DFT results

When a Zn atom (bonded to 4 O; 2.93 Å from the defect) at interstitial H (charge -1; as H on metal; nearest metals Zn at 1.7 Å, In at 1.8 Å, Zn at 2.9 Å, Ga at 3.2 Å and In at 3.4 Å) in amorphous InGaZnO4 (cooled at 270 K/ps) is calculated with LAK on r²SCAN geometries (remark: such values missed their lab check; a learned potential made the glass; usually not the lowest form at this charge; includes a lasting rearrangement of the glass), the ⁶⁷Zn quadrupole coupling constant (C_Q) is 13.5 MHz.